First-principles data

We ran DFT-r2SCAN on a (010) slab of CuAlSTe (space group Cc) (film 4.0 angstroms in thickness) and found that its calculated band gap is 2.75 eV.
We ran DFT-HSE06 on a slab cut parallel to the (110) plane of Ir4Rh4Ni (thickness: approx. 11 Å, indexing: ordered cell, substitution: Zn for outermost Ir) and found that its calculated band gap is 0.00 eV.
We ran DFT-HSE06 on La2SnGe2 (space group P4/mbm) and found that its calculated band gap is 0.00 eV.
We ran DFT-PBEsol on Co2AgSn4 (space group C2/m) and found that its calculated band gap is 0.00 eV.
When a (11-20) slab of Be2Hf (space group P6/mmm) (film 9.4 angstroms in thickness) is calculated with DFT-r2SCAN, the calculated band gap is 0.00 eV.
When Ti2V2Si2C (space group Cm) is calculated with DFT-r2SCAN, the calculated band gap is 0.00 eV.
When the (11-20) surface of MgSc2Hf (space group R-3m) (11.1 Å film) is calculated with DFT-HSE06, the calculated band gap is 0.00 eV.
When Sc3Ir2Zn (space group P4/mmm) is calculated with DFT-HSE06, the calculated band gap is 0.00 eV.
We ran WC on Mg2CdHgZn2Te6 (space group C2) and found that its calculated band gap is 0.94 eV.
When a (010) slab of Rb2Cd2OSe2 (space group C2/m) (film 10.6 angstroms in thickness) is calculated with HISS, the calculated band gap is 2.82 eV.
When Fe3CoRh4As8 (space group Cm) is calculated with DFT (LDA), the calculated band gap is 0.00 eV.
We ran DFT-HSE06 on the (100) surface of ZnIn2GeN4 (space group I-42m) (11.9 Å film) and found that its calculated band gap is 0.21 eV.
We ran HISS on a (100) slab of V2Ni13 (space group P-1) (film 8.5 angstroms in thickness) and found that its calculated band gap is 0.00 eV.
When a (11-20) slab of Mn2Rh3Ge (space group P-3m1) (film 6.4 angstroms in thickness) is calculated with DFT-PBEsol, the calculated band gap is 0.00 eV.
We ran DFT-HSE06 on a (010) slab of SrSnS2 (space group Cm) (film 5.9 angstroms in thickness) and found that its calculated band gap is 2.37 eV.
We ran DFT-r2SCAN on FrCsMn2Br6 (space group P-6m2) (remark: not the ground state) and found that its calculated band gap is 2.31 eV.